First-principles data

Calculations on the reaction O-H* + Ir(acac)3 → O-Ir(acac)2* + Hacac (Ir(acac)3 = tris(acetylacetonato)iridium) at a full inhibitor layer of (dimethylamino)trimethylsilane (bound by SiMe3(NMe2) + H* → SiC3H9* + C2H7N; 0.7 per nm²) on methylated amorphous SiO$_{2}$ with 2.8 Si-CH$_{3}$/nm² and 1.4 OH/nm² (model of SiOCH) (10 Pa gas pressure, 1.45 nm² cell) with transition-state theory on HSE06-D3(BJ)//r2SCAN+rVV10 (remark: not checked against measurements; crowded by its periodic images; one patch of a glass that a learned potential made; the slab may have a lower form; with estimated vibrations) yield an Arrhenius activation energy of the reaction from the adsorbed state at 250 °C of 2.53 eV, a common logarithm of the forward reaction rate coefficient (per second, from the adsorbed state) at 250 °C of -13.8 and a log10(r$_{fwd}$ / s⁻¹) per site at 250 °C, reverse reaction neglected of -18.6.